First-principles data

Calculations on Si dangling bond with two Si and one O back bonds near the Si(001)/HfO<sub>2</sub> interface (0.4 Å into the Si from interface 1, the upper (001) face of Si against HfO2, total charge 0, reaction: Si-H + NH3 → Si-NH2 + H2) with HISS (remark: one path at one site in one model; the products have a lower arrangement; not checked against measurements) yield an E<sub>final</sub> − [E(isolated neutral passivated site) + E(NH<sub>3</sub>, gas)] of 0.33 eV.